First-principles data

- InGaZnO$_{4}$ (amorphous, quench rate = 3 K/ps), O atom (bonded to 1 In, 1 Ga and 1 Zn; 2.73 Å from the defect) at an O vacancy (charge +2; the missing O was bonded to 1 In, 1 Ga and 2 Zn; nearest metals Zn at 1.8 Å, Zn at 1.8 Å, Ga at 2.7 Å, In at 3.0 Å and Zn at 3.0 Å): r2SCAN (remark: not checked against measurements; a learned potential made the glass; includes a lasting rearrangement of the glass; without the cell's charged background, about 0.2 eV higher per unit of positive charge; with the core hole its sign may differ) initial-state ΔBE(O 1s) vs. the O mean in the defect-free film 0.34 eV, initial-state contribution to the O 1s binding energy shift, referenced to the same atom with no defect present 0.59 eV
- AuAl2 (Fm-3m), Cl substituting for Al: r2SCAN + defect scattering theory (remark: not checked against measurements; spin-orbit coupling would change it) Δρ$_{0}$/c in the dilute limit 15.7 μΩ cm per at.%